With PBEsol, we obtain for K2TeO3 in P-3 (-4.5% biaxial strain in the (0001) plane, other dimensions held) an ε(0) of 6.8.

Calculations on MgCd2Se2Te in P3m1 with PBE (remark: doubtful) yield an ε(0) of 10.6.

Measurements on unstrained SiO2 (quartz, P3121) find a static permittivity of 4.34 (single crystal, 290 to 295 K, at 30 MHz). With PBEsol, we obtain for α-quartz SiO2 in P3121 (-1.2% biaxial strain in the (0001) plane) an ε(0) of 4.7.

Calculations on elpasolite Cs2LiYCl6 in Fm-3m (at 6 GPa) with PBE yield an ε(0) of 7.2.